DFT results

Q: What does optB88-vdW//rev-vdW-DF2 give for the decomposition of chemisorbed or physisorbed AlCl2F to surface-bound AlClF and Cl on Al/Rh-terminated RhAl(110) (remark: this method puts whole depositions too far uphill)?
A: The surface reaction energy ΔE, each adsorbate in its own cell is -0.07 eV.

Q: What does ωB97M-V//ωB97X-D3(BJ) give for PbCl4⁻(g) → PbCl3⁻(g) + Cl(g) (remark: not checked against measurements)?
A: The dissociation energy at 0 K is 1.48 eV.